HISS gives a vanadium atom occupying a Hf lattice site in monoclinic hafnium dioxide in P2₁/c (net magnetization 1 μB (q = 0), 2 μB (q = -1)) (remark: the host also self-traps holes; such values missed their lab check) an Eem^vert (h⁺ capture, initial q = -1) of 1.44 eV and an E_opt (vertical), hole photoionization to the valence band from charge 0 of 3.91 eV.